MACE-MPA-0 (machine-learned potential) run on KCd2InSe4 (space group I-42m), +2% biaxial strain in the (001) plane (remark: doubtful: it relaxed to a cell whose proportions differ from the given one's by over 8%) finished: average volume per atom = 32.3 Å3/atom